A Ga atom (bonded to 4 O; 2.82 Å from the defect) at an O vacancy (charge +2; the missing O was bonded to 1 In and 2 Zn; nearest metals In at 2.2 Å, Zn at 2.4 Å, Zn at 2.5 Å, Ga at 2.7 Å and Ga at 2.8 Å) in non-crystalline InGaZnO₄ was studied in HSE06 on r2SCAN geometries (remark: such values missed their lab check; a learned potential made the glass), where its quadrupole interaction constant C_Q of the ⁷¹Ga nucleus equals 17.5 MHz.